Formula  Space group  Case  Method  Remark  Result
an O vacancy near the interface of amorphous Al2O3 on β-Ga2O3(-201)  -  1.1 Å into the amorphous Al2O3 from interface 1  r²SCAN  one site in one model; a lower structure may be missing; the same calculation in HSE06 missed its lab check  ε(+2/0) − E_VBM(β-Ga2O3) 2.70 eV
free pair of neutral beryllium and rubidium atoms  -  lowest electronic state found, classical scattering by the repulsive part of the potential, by centre-of-mass energy  scalar-relativistic Hartree-Fock  not checked against measurements  momentum-transport cross section for collisions at 100 eV 2.49 Å²; momentum-transport cross section for collisions at 300 eV 1.22 Å²; momentum-transport cross section for collisions at 1000 eV 0.509 Å²; momentum-transport cross section for collisions at 3000 eV 0.193 Å²
CH3NCH(ads) → CH2NCH(ads) + H(ads) on the Ir(111) surface  -  -  harmonic transition-state theory on rev-vdW-DF2  this method missed its lab check on barriers  decadic logarithm of the forward rate coefficient in s⁻¹ at 200 °C 5.1; decadic logarithm of the forward rate coefficient in s⁻¹ at 300 °C 6.4; decadic logarithm of the forward rate coefficient in s⁻¹ at 400 °C 7.3; log10 of the reverse rate constant in s⁻¹ at 300 °C, per site at unit coverages 7.3
Y-doped m-HfO2 (P21/c, 6.25% cation substitution, 1.56% of O sites vacant for charge compensation, dopants filling successive cation planes normal to the polar-phase c axis)  -  stress-free, Hf30Y2O63 cell  LDA  not checked against measurements  shortest lattice parameter of the pseudocubic cell 5.079 angstrom; intermediate pseudocubic lattice constant 5.150 angstrom; max(apc, bpc, cpc) 5.238 angstrom
gaseous Sn(hmds)2  -  name: bis(bis(trimethylsilyl)amido)tin  ωB97M-V without VV10//ωB97X-D3(BJ)  -  magnitude of the dipole moment 0.48 D
otherwise H-covered Si(001)-2×1  -  band of the antisymmetric Ge-H stretch of GeH3 bonded to Ge (2 modes per cell) at the reacting site after the step GeH4(g) → GeH3* + H* (at the two atoms of one dimer (bare Si and bare Ge)), 2.4 nm² cell  r2SCAN+rVV10  the product may have lower forms  d_avg of the bonds involved in the stretching mode 1.529 angstrom; longitudinal Cartesian force constant between the bonded atoms 15.8 eV/Å²
bare NiSi(010), in the setting Pnma, whose b is the shortest axis  -  reaction aniline → C6H6N* + H* (by C-H scission), 1.13 nm² cell, gas at 10 Pa  transition-state theory on rev-vdW-DF2//r2SCAN+rVV10  this method missed its lab check on sticking probabilities; assumes that the H is carried off; the slab has a lower form; with estimated vibrations  log₁₀ of the net reaction rate per surface site (s⁻¹) at 150 °C, side reactions ignored 0.0; log₁₀ of the net reaction rate per surface site (s⁻¹) at 250 °C, side reactions ignored 2.5; log₁₀ of the net reaction rate per surface site (s⁻¹) at 350 °C, side reactions ignored 3.5; log₁₀ of the net reaction rate per surface site (s⁻¹) at 450 °C, side reactions ignored 2.8
BaRh2Si2  P21/c  r2SCAN structure, axes b < c < a  PBEsol + Boltzmann transport with a constant mean free path  not checked against measurements  transverse orbital magnetoresistance Δρ/ρ at Bλ = 100 T nm (averaged over three axes) 2.1 %; transverse orbital magnetoresistance Δρ/ρ at Bλ = 1000 T nm (averaged over three axes) 72 %; orbital Δρ∥/ρ0 averaged over three axes at Bℓ = 100 T·nm 1.0 %; orbital Δρ∥/ρ0 averaged over three axes at Bℓ = 1000 T·nm 21 %
β-gallium oxide  -  molybdenum-on-gallium substitution, charge +3, on the Ga site with 4 O at 1.84 to 1.87 Å, atom: Ga with 6 O at 1.88 to 2.34 Å, 3.6 Å from the defect  PBEsol ΔSCF on r2SCAN geometries  such values missed their lab check, which had only other elements  Ga 2p BE shift referenced to the same crystallographic site in the pristine host 1.08 eV; Ga 2p core-level shift with respect to the site-averaged pristine bulk value 1.01 eV
zinc-blende BP  F-43m  interstitial Si, neutral, 1e20 defects/cm³  r2SCAN + T-matrix and Boltzmann transport  this method missed its lab check  drop in κ_lat at T = 300 K 66 %; defect-induced thermal resistivity at 300 K 4.0 m K/kW
Mn at the Σ7 (0001) twist grain boundary in hcp Ru  -  one solute atom per 1.33 nm²  r²SCAN  this method missed its lab check  segregation energy at the preferred site with respect to the substitutional position in bulk Ru (negative = exothermic) -0.33 eV
the gas-phase reaction BiH2(OMe) → BiH + MeOH  -  -  PBE0-D3(BJ)  not checked against measurements; the products need a change of spin  one-step activation enthalpy at 298 K 145.1 kJ mol⁻¹; entropy of activation at 298 K and 1 bar (one step) 3 J/(mol K)
amorphous In-Zn mixed oxide with a molar In-to-Zn ratio of 1:3  -  H atom (of a hydroxyl; nearest O at 1.003 and 1.65 Å; its O has Zn at 2.03 Å (which has 4 O), Zn at 2.04 Å (4 O), Zn at 2.09 Å (4 O)) at interstitial H (charge +1; as a hydroxyl; nearest metals Zn at 2.3 Å, Zn at 2.4 Å, Zn at 2.4 Å, Zn at 2.6 Å and Zn at 2.6 Å)  LAK on r2SCAN geometries  such values missed their lab check, which had only other elements; a learned potential made the glass  electric quadrupole coupling constant C_Q of the ²H nucleus 0.180 MHz; quadrupolar asymmetry 0.02
an adlayer of acac on Si-terminated CoSi2(111)  -  1.12 nm² cell, acac: acetylacetonate  rev-vdW-DF2  not checked against measurements; the surface itself rearranges  average formation energy per adsorbate at a coverage of 3.6 nm⁻², relative to gas-phase CH4, H2O and H2 4.56 eV
monoclinic IGZO  P2/m, no. 10  defect pair of a hafnium-on-indium substitution and the oxygen vacancy, with its cations ordered, on the In site with 6 O neighbours at a mean 2.19 Å and the O site with 1 Ga + 3 In neighbours at a mean 2.15 Å, net spin 0 μB at charge +3 and 1 μB at charge +2  HISS  one charge is never the lowest (negative U); the pair isn't bound at some charges; such barriers missed their lab check, and real ones can be far lower  classical barrier to hole trapping by the defect in charge state +2, from configuration-coordinate curves 1.01 eV
dissociative electron ionisation of an isolated NH2OH molecule into NH2⁺, neutral OH and 2 outgoing electrons  -  parent molecule: hydroxylamine  r2SCAN-D4//ωB97X-D3(BJ)  -  thermochemical threshold at 0 K 13.52 eV
CH3CHCH on a ScSi(010) surface terminated by both Sc and Si atoms (indexed with c < a < b)  -  -  rev-vdW-DF2  the program warned about an electronic state  shortest C-Sc distance (adsorbate C, surface Sc) 2.33 angstrom; longest C-H bond length in the adsorbate 1.12 angstrom; longest intra-adsorbate C-C bond length 1.50 angstrom
α-cristobalite SiO2 (101) with silanol number αOH = 4.9 nm⁻² (single silanols)  -  surface O atom (bonded to H and Si, and to Hf of the adsorbate; 0.1 Å above the adsorbate-free surface's top heavy atom) beside the adsorbed product of the step O-Hf(NEt2)3* + H → O-Hf(NEt2)2(NEtCHMe)* + H2 (earlier: Hf(NEt2)4 binds at O-H and loses NEt2 as HNEt2), coverage 0.61 per nm²  r2SCAN on r2SCAN+rVV10 geometries  the product may have lower forms  ground-state Bader charge of O -1.48 e; final-state Bader charge of O, including the core-hole charge -0.90 e
magnesium oxide  -  defect pair of an indium-on-magnesium substitution and the magnesium vacancy, in the lowest form on its migration path  GGA-PBEsol  a rival form or path lies close; not checked against measurements  V_rel (q = -1, EF = VBM) 8.1 Å³; charge-state -1 relaxation volume, Fermi level pinned to the conduction band edge -1.7 Å³
β-silicon nitride  -  titanium interstitial, charge 0, spin 1, about Ci symmetry  DD-PBE0 on HSE06 geometries  this charge is never the stable one  total nitrogen spin population 0.28 electrons; total silicon spin population 0.11 electrons; total titanium spin population 1.62 electrons
amorphous Al2O3 with 7.2 OH/nm²  -  reaction Mo(C6H6)2 → Mo(C6H6)* + C6H6 at a full inhibitor layer of bis(dimethylamino)dimethylsilane (bound by SiMe2(NMe2)2 + H* → SiC4H12N* + C2H7N; 1.8 per nm²), less one molecule per cell,, 1.11 nm² cell  r2SCAN+rVV10  not checked against measurements; a structure isn't fully relaxed; from a constrained structure, not a true saddle; one patch of a glass that a learned potential made; the slab has a lower form; the true top may be higher  ΔETS (vs. separated reactants) -0.01 eV; transition-state energy difference between the inhibited and uninhibited surfaces (inhibited − uninhibited, each at its best site) -0.93 eV
reaction of Br2 with Ga(OH)2(SbH2)(H2O) in water to give SbH2Br and GaBr(OH)2(H2O)  -  undissociated molecules at 1 mol/L in pure water, no explicit solvent  DLPNO-CCSD(T)/CBS//B3LYP-D4 plus ωB97M-V/SMD solvation  checked against only a few measurements  ΔG_rxn at 25 °C -254.2 kJ mol⁻¹
ZrSiO4  I41/amd  interstitial Ar, with the pure elements as reservoirs  HSE  a lower state may be missing; not checked against measurements  energy of defect formation with the Fermi level at the gap centre 7.69 eV; favored charge state for the Fermi level at the gap center 0.00 e; formation energy in the 0 charge state with the Fermi level at the valence band maximum 7.69 eV
amorphous Al2O3 film on amorphous InGaZn4O7  -  Al atom (bonded to 5 O at 1.74 to 2.09 Å; 5.4 Å into the amorphous Al2O3 from the interface) in a stack  HSE06 ΔSCF  atoms' shifts narrowly missed their lab check; one small model of the interface; the frozen core made Al's shifts 12% off in test molecules  Al 2p core-level shift with respect to the mean binding energy in the a-Al2O3 interior 0.02 eV